hydroxylated (001) surface of monoclinic ZrO₂ with 7.5 bridging OH groups per nm², N atom (in C6H18HfN3; bonded to 2 C and Hf, and to Zr of the surface) of the adsorbed product of the step O-H* + Hf(NMe2)4 → O-Hf(NMe2)3* + HNMe2, coverage 0.93 per nm² / PBEsol ΔSCF on r2SCAN+rVV10 geometries (remark: its lab check passed, but had no case like this; the product may have lower forms) / core-level N 1s binding energy (from the vacuum level of the adsorbate-free surface, calibrated to one measured line): 402.96 eV
wurtzite gallium(III) nitride (P6₃mc), As-for-N substitution next to interstitial F, charge 0, spin 1/2, about Cs symmetry / HSE06 hybrid DFT (remark: this charge is never the stable one) / net spin on all the As atoms: 0.38 electrons / net spin on all the F atoms: 0.12 electrons / net spin on all the Ga atoms: 0.20 electrons / net spin on all the N atoms: 0.29 electrons
tetragonal zirconium trialuminide (Al₃Zr) (I4/mmm), isolated [110] nanowire with a diameter of 0.56 nm, made, D023 structure, 8 atoms per repeat, as Al6Zr2 / r2SCAN meta-GGA (remark: partly reconstructed from the ideal cut; magnetic here, unlike the bulk, perhaps spuriously) / mean change in bond length on relaxing from the ideal cut: -1.2 % / largest distance between nuclei across the wire: 3.9 Å
second transition state in the aqueous cleavage of the Si-C bond of SiF3-CH2NH2 (a cluster model of a low-k film, as made or after a plasma) by F⁻, 3 further explicit waters, etchant at 1 mol/L, associative path; at this point: Si-F forms / B3LYP-D4/C-PCM / Si-C distance (bond to the leaving group): 1.928 Å / magnitude of the imaginary frequency: 128 cm-1 / Si-F distance (forming bond): 2.392 Å / angle between the forming bond and the bond to the leaving group: 77 degrees
cubic Ru1 Ti1 (Pm3̄m), vacancy-mediated Ca diffusion, on Ti's site, paired with a vacancy of Ti / optB86b-vdW on r2SCAN geometries (remark: not checked against measurements; may not be converged with the cell's size) / solute-vacancy binding energy (positive if they attract): -0.12 eV
the reaction Mo(C6H6)2* → Mo(cyclo[CCHCHCHCHCH])(C6H6)* + H* on Mo/Si-terminated tetragonal MoSi2(110) / rev-vdW-DF2 (remark: this method missed its lab check) / activation barrier from the adsorbed reactant: 0.39 eV / energy of the transition state relative to the gas-phase reactant: -0.53 eV
clean Si(111)-(2×2) with adatoms, reaction SiH2Br2(g) → SiH2Br* + Br* (dissociative adsorption; SiH2Br goes to the Si rest atom and Br to the Si adatom) at an adatom and the nearest rest atom (bare Si and bare Si), 1.54 nm² cell / rev-vdW-DF2//r2SCAN+rVV10 (remark: not checked against measurements) / adsorption energy before reaction (negative if bound): -0.49 eV / reaction energy (from the separated reactants to the product): -2.09 eV
ZnO:Lu (P6_3mc, N_Lu = 5.9×10²⁰ cm⁻³, substitutional on 1.39% of the Zn sublattice), periodic array of neutral dopants, at the undoped r2SCAN lattice, no spin-orbit coupling / LAK on r2SCAN geometries (remark: not checked against measurements) / Fermi level above the conduction band edge (undoped host with as many electrons in rigid bands): 0.835 eV / density of states at the Fermi level (undoped host with as many electrons in rigid bands): 1.4e+21 per eV per cm³
cubic gold (Au) (Fm3̄m), vacancy-mediated Sb diffusion, on Au's site, paired with a vacancy of Au / RPBE on r2SCAN geometries (remark: not checked against measurements) / migration barrier (in all three dimensions): 0.50 eV / top of the highest hop in which the guest moves (above the lowest guest-vacancy pair): 0.44 eV / solute-vacancy binding energy (positive if they attract): 0.15 eV
amorphous In-Zn oxide (In:Zn = 1:1), In atom (bonded to 6 O at 2.10 to 2.27 Å), defect-free, quenched sample 5 / r2SCAN meta-GGA (remark: such values missed their lab check, which had only other elements; a learned potential made the glass) / quadrupole coupling C_Q of ¹¹⁵In: -118 MHz / field-gradient asymmetry η: 0.53
tetragonal BTO, interstitial Ar, with the pure elements as reservoirs / rev-vdW-DF2 with HSE06 band edges (remark: the perfect host is probably unstable at 0 K; a lower state may be missing; the guest may have taken a host atom's site; not checked against measurements) / formation energy with Fermi level in mid gap: 6.38 eV / most stable charge with Fermi level in mid gap: 2 e
clean Ru(0001), band of the antisymmetric C-H stretch of CH3 bonded to Al (2 modes per cell) at the reacting site before the step AlMe2* → AlMe* + Me* (earlier: AlMe3 monomer dissociates at its bond to Me), 1.0 nm² cell / r2SCAN+rVV10 (remark: one Me had left the Al atom beforehand, which the equation doesn't show; other bonds also changed, which the equation doesn't show) / mean length of the stretching bonds: 1.095 Å / Cartesian force constant between the bond's two atoms (along the bond): 30.0 eV/Å²
SiO₂ (amorphous, surface OH: 4.1 nm⁻²), band of the O-H stretch of hydrogen-bonded OH bonded to Si (the lower in wavenumber of 2 such; one mode per cell) at the reacting site before the step O-H* + O-MoCl4* → (O)2MoCl3* + HCl (earlier: MoCl5 binds at O-H and loses Cl as HCl), 1.5 nm² cell / rev-vdW-DF2 (remark: not checked against measurements; one small patch, and a learned potential made the glass) / infrared intensity (per cell, field normal to the surface): 130 km/mol
trigonal Al3 Ni2 (P3̄m1), Pᵢ migration, at rest P takes a site of Al and pushes that atom out, in the slowest direction, along [001] / r2SCAN + harmonic transition-state theory (remark: not checked against measurements; one saddle of the network is mostly a move of host atoms, with an assumed prefactor; most of the impurity would be trapped at vacancies, so a measured diffusivity would be lower) / log10 of the diffusivity in m²/s (100 °C): -43.5 / log10 of the diffusivity in m²/s (400 °C): -26.5 / log10 of the diffusivity in m²/s (800 °C): -18.7 / activation energy of diffusion (Arrhenius slope at 400 °C): 2.81 eV / log10 of the diffusion prefactor D0 in m²/s (400 °C): -5.4
AlAs (F-43m), in shear on (111) along [-1-12], other stresses relaxed / r2SCAN meta-GGA (remark: on a k-mesh that may miss the band edges) / computed band gap (at 0% shear strain): 1.81 eV / computed band gap (at 1.4% shear strain): 1.75 eV / computed band gap (at 3.5% shear strain): 1.65 eV / computed band gap (at 7% shear strain): 1.48 eV / computed band gap (at 10.5% shear strain): 1.28 eV / computed band gap (at 14% shear strain): 1.06 eV
defect complex of C_O and H near the interface of amorphous SiO₂ on amorphous InGaZnO₄, 1.2 Å into the amorphous SiO2 from interface 1 / HISS (remark: one site in one model; a metastable level in HSE06; includes a wider rearrangement of the stack; an unsure charge correction; its depth differs with its charge; the same calculation in HSE06 missed its lab check) / transition level above valence band of amorphous InGaZnO4 (+2/+1): 1.94 eV
activated complex of the insertion SiCl₄(g) + GeH₂(g) → GeH₂ClSiCl₃(g), singlet path / ωB97X-D3(BJ) / Si-Cl distance (breaking bond): 2.13 Å / Si-Cl Mayer bond order (breaking bond): 0.96 / Si-Ge distance (forming bond): 2.70 Å / Si-Ge Mayer bond order (forming bond): 0.49 / Ge-Cl distance (forming bond): 2.51 Å / Ge-Cl Mayer bond order (forming bond): 0.40
amorphous Ga-Zn oxide (Ga:Zn = 2:1), O atom (neighbours Ga at 1.87 Å (which has 3 O), Ga at 1.88 Å (5 O), Ga at 1.98 Å (5 O); 3.06 Å from the defect) at an O vacancy (charge 0; the missing O was bonded to 3 Ga; nearest metals Ga at 1.4 Å, Ga at 1.6 Å, Ga at 2.0 Å, Zn at 3.4 Å and Ga at 3.5 Å), 1 eV broadening, energy scale calibrated to ZnO's measured peak / LAK with a full core hole on r2SCAN geometries (remark: not checked against measurements; a learned potential made the glass) / peak cross-section of the O K-edge absorption (1st of 5 peaks): 0.75 Mb / peak cross-section of the O K-edge absorption (2nd of 5 peaks): 0.72 Mb / peak cross-section of the O K-edge absorption (3rd of 5 peaks): 0.91 Mb / peak cross-section of the O K-edge absorption (4th of 5 peaks): 0.71 Mb / peak cross-section of the O K-edge absorption (5th of 5 peaks): 0.40 Mb
amorphous In-Ga-Zn oxide (In:Ga:Zn = 2:3:1), In atom (neighbours O at 2.07, 2.09, 2.14, 2.15 and 2.46 Å; nearest metal In at 3.27 Å; 4.1 Å from the defect) at an O vacancy with one H 3.0 Å away (charge 0; as H on metal; the missing O was bonded to 2 Ga and 1 Zn; the metals nearest to the vacant site are Zn at 2.1 Å, In at 2.1 Å, In at 2.5 Å, Ga at 3.2 Å and Ga at 3.6 Å) / r2SCAN meta-GGA (remark: not checked against measurements; a learned potential made the glass; this method's Ga and In couplings were 30 to 70% too small in two measured radicals; the isotropic part lacks core polarization; this form is never the stable one in HSE06) / isotropic ¹¹⁵In hyperfine coupling: 98.3 MHz / principal ¹¹⁵In hyperfine value (smallest in size): 97.8 MHz / principal ¹¹⁵In hyperfine value (middle in size): 97.9 MHz / principal ¹¹⁵In hyperfine value (largest in size): 99.3 MHz
bixbyite-type Y₂O₃(111), hydroxylated, with a bridging OH density of 3.1 nm⁻², reaction OH* + MeOH → OMe* + H2O (surface group's replacement), 1.94 nm² cell / rev-vdW-DF2//r2SCAN+rVV10 (remark: not checked against measurements; the product isn't quite the equation's) / activation barrier (from the adsorbed state): 0.38 eV / transition-state energy (relative to the separated reactants): -0.69 eV / reverse barrier (from the adsorbed products): 0.32 eV / overall barrier (largest rise from any state to a later one, desorption included): 1.05 eV
amorphous GaZnO_x (Ga/Zn = 1/2), Ga atom (bonded to 4 O at 1.80 to 1.88 Å) (the 2nd highest in coupling of 3 such), defect-free, quenched sample 4 / r2SCAN meta-GGA (remark: such values missed their lab check; a learned potential made the glass) / quadrupole coupling C_Q of ⁷¹Ga: 14.6 MHz / field-gradient asymmetry η: 0.69
RhCl₃ on CH₃-precovered Rh(111) (7.0 CH₃/nm²), 1.01 nm² cell / RPBE//rev-vdW-DF2 (remark: the same calculation in rev-vdW-DF2 missed its lab check on clean surfaces; an adsorbed state may be short-lived; it may split as it lands) / change in adsorption energy from the clean surface (positive if weaker): 1.76 eV
cubic ordered Ga₀.₇₅Al₀.₂₅P (P4̄3m), Cr-for-Al substitution, an ordered alloy / HSE06 hybrid DFT (remark: this method missed its lab check) / highest stable charge: 1 e
amorphous In-Ga-Zn oxide (In:Ga:Zn = 10:1:1), In atom (neighbours O at 2.11, 2.16, 2.18 and 2.22 Å; H at 1.76 Å; nearest metal In at 3.09 Å; 1.76 Å from the defect) at an O vacancy with one H 2.3 Å away (charge -1; as H on metal; the missing O was bonded to 3 In; the metals nearest to the vacant site are In at 1.5 Å, In at 1.9 Å, In at 2.3 Å, In at 3.1 Å and In at 3.5 Å) / r2SCAN meta-GGA (remark: not checked against measurements; a learned potential made the glass; it may ionize in a larger cell; metals trap two of the electrons, and in HSE06 such forms are almost never as stable as charge +1; without the cell's charged background, about 0.2 eV higher per unit of positive charge; with the core hole its sign may differ) / initial-state In 1s binding-energy shift (relative to its element's mean in the defect-free film): 0.03 eV / initial-state In 1s binding-energy shift (relative to the same atom without the defect): 0.21 eV